When orthorhombic calcium chloride(0 1 0) surface (space group Pnnm) (16.0-Å-thick slab) is calculated with HSE06@PBE, the electron affinity is 2.0 eV.